Crystal; Space group; System; Theory; Remark; Result
baddeleyite-type HfO2; -; Co at an interstitial site (Co_i), charge +3, spin 1, about Ci symmetry, nucleus: O with 4 Hf at 2.15 to 2.27 Å, 2.58 Å from the atom with the most spin, mean of 2 alike; DD-PBE0 on HSE06 geometries; the sign means little, as η is near 1; quadrupole coupling eQVzz/h of ¹⁷O 1.55 MHz
quartz (O2Si); P3221, #154; substitutional Al impurity at the Si site (AlSi), charge 0, spin 1/2, about C1 symmetry, nucleus: O with 1 Si at 1.60 Å and 1 Al at 1.71 Å, 2.67 Å from the atom with the most spin; PBEsol on HSE06 geometries; "HSE06, which gave the structure, may spread the hole too far; the sign means little, as η is near 1"; quadrupole coupling eQVzz/h of ¹⁷O -2.43 MHz
N2OSi2; Cmc21, #36; substitutional Zn impurity at the Si site (ZnSi), charge 0, spin 1, about C1 symmetry, nucleus: O with 2 Si at 1.61 to 1.63 Å, 2.66 Å from the atom with the most spin; r2SCAN on HSE06 geometries; -; "quadrupole coupling eQVzz/h of ¹⁷O -4.80 MHz; net spin on the atom (in its Voronoi cell) 0.025 electrons"
OZn; -; Cu-vacancy pair (CuZn–VZn), charge -1, spin 1, about Cs symmetry, nucleus: O with 1 Cu at 1.82 Å and 2 Zn at 1.94 Å, 1.82 Å from the atom with the most spin; r2SCAN on HSE06 geometries; -; "quadrupole coupling eQVzz/h of ¹⁷O -3.28 MHz; net spin on the atom (in its Voronoi cell) 0.340 electrons"
α-Al2O3; R-3c, #167; substitutional La impurity at the Al site (LaAl), charge +2, spin 1, about C1 symmetry, nucleus: O with 3 Al at 1.87 to 1.95 Å, 1 O at 2.12 Å and 1 La at 2.22 Å, 2.12 Å from the atom with the most spin; r2SCAN on HSE06 geometries; -; "quadrupole coupling eQVzz/h of ¹⁷O -4.30 MHz; net spin on the atom (in its Voronoi cell) 0.314 electrons"
MgO; Fm-3m; vacancy of Mg next to a vacancy of O, charge -1, spin 1/2, about C4v symmetry, nucleus: O with 6 Mg at 2.09 to 2.11 Å, 6.33 Å from the atom with the most spin, mean of 4 alike; r2SCAN on HSE06 geometries; -; "quadrupole coupling eQVzz/h of ¹⁷O 0.10 MHz; net spin on the atom (in its Voronoi cell) 0.001 electrons"
rutile (O2Ti); -; Ti-site vacancy (VTi), charge -1, spin 1/2, about C1 symmetry, nucleus: O with 3 Ti at 1.89 to 2.03 Å, 2.46 Å from the atom with the most spin; HSE06; "this charge is never the stable one; the state is in doubt; the sign means little, as η is near 1"; "quadrupole coupling eQVzz/h of ¹⁷O -1.74 MHz; field-gradient asymmetry η 0.93"
GaInO4Zn; P2/m, #10; substitutional Co impurity at the Ga site (CoGa), Ga and Zn ordered in rows, charge +1, spin 3/2, about Cs symmetry, nucleus: O with 1 Co at 1.86 Å, 2 Zn at 2.01 Å and 1 Ga at 2.16 Å, 1.86 Å from the atom with the most spin; PBEsol on HSE06 geometries; "the ground state is unsure; the sign means little, as η is near 1"; quadrupole coupling eQVzz/h of ¹⁷O -3.82 MHz
monoclinic O2Zr; P21/c, #14; substitutional Al impurity at the Zr site (AlZr), charge 0, spin 1/2, about C1 symmetry, nucleus: O with 1 Al at 2.11 Å and 2 Zr at 2.32 to 2.34 Å, with the most spin; r2SCAN on HSE06 geometries; a lower, rearranged state exists; "quadrupole coupling eQVzz/h of ¹⁷O -13.3 MHz; net spin on the atom (in its Voronoi cell) 0.814 electrons"
ZrSiO4; I41/amd; vacancy of O, charge -1, spin 1/2, about Cs symmetry, nucleus: O with 1 Si at 1.63 Å and 2 Zr at 2.14 to 2.26 Å, 3.98 Å from the atom with the most spin, mean of 2 alike; HSE06; the sign means little, as η is near 1; "quadrupole coupling eQVzz/h of ¹⁷O -2.70 MHz; field-gradient asymmetry η 0.95"
hexagonal La2O3; P-3m1; vacancy of La, charge 0, spin 1/2, about C1 symmetry, nucleus: O with 1 O at 1.33 Å and 5 La at 2.78 to 2.91 Å, 1.33 Å from the atom with the most spin; DD-PBE0 on HSE06 geometries; "a lower, rearranged state exists; the state is in doubt; the sign means little, as η is near 1"; quadrupole coupling eQVzz/h of ¹⁷O -13.8 MHz
hafnon (HfO4Si); -; Si-on-Hf antisite defect (SiHf), charge +1, spin 1/2, about C1 symmetry, nucleus: O with 1 Si at 1.63 Å and 2 Hf at 2.13 to 2.24 Å, 2.65 Å from the atom with the most spin; r2SCAN on HSE06 geometries; a lower, rearranged state exists; "quadrupole coupling eQVzz/h of ¹⁷O -2.43 MHz; net spin on the atom (in its Voronoi cell) 0.043 electrons"